First-principles data

Rh in Fm3̄m, No. 225, (111) cleavage with Sn replacing Rh atoms at the fracture plane, 4.0 Sn per nm² or 1 per 4 primitive cells of the plane, neutral cell, cut between atomic planes 2.19 Å apart
functional: RPBE on rescaled r2SCAN geometries
remark: the same calculation in r2SCAN missed its lab check
relaxed ΔW_sep per Sn atom (bulk-to-surface E_seg, negative if embrittling): -1.12 eV
relative change in relaxed work of separation with respect to the pure crystal: -19.2 %